Calculated properties

When MnCo7 in Im-3m is calculated with r2SCAN meta-GGA, the magnetic moment is 2.12 μ_B/atom.

We ran r2SCAN meta-GGA on Ba4Ca2YAgHf8O24 in Pm and found that its magnetic moment is 0.00 μ_B/atom.

We ran r2SCAN+U on CuBe3AlO5 in R3m and found that its magnetic moment is 0.00 μ_B/atom.

When TlCd4O5 in R-3m is calculated with r2SCAN meta-GGA, the magnetic moment is 0.00 μ_B/atom.

We ran r2SCAN meta-GGA on KBiTi2O6 in Pma2 and found that its magnetic moment is 0.00 μ_B/atom.

When K6ZnGa4Ge17Si12 in F-43m is calculated with r2SCAN meta-GGA, the magnetic moment is 0.00 μ_B/atom.

When Sr2VWO6 in P4/mmm is calculated with r2SCAN meta-GGA, the magnetic moment is 0.01 μ_B/atom.

When Mg2GeP2Se in I-4m2 is calculated with r2SCAN+rVV10, the magnetic moment is 0.00 μ_B/atom.

When Ba4Pt9Au3 in R-3m is calculated with r2SCAN meta-GGA, the magnetic moment is 0.00 μ_B/atom.

We ran r2SCAN meta-GGA on cubic rhenium(VI) oxide and found that its magnetic moment is 0.00 μ_B/atom.

We ran r2SCAN meta-GGA on LaW2Al4 in I4/mmm and found that its magnetic moment is 0.00 μ_B/atom.

We ran r2SCAN+D4 on Hg2S2O7 in C2 and found that its magnetic moment is 0.00 μ_B/atom.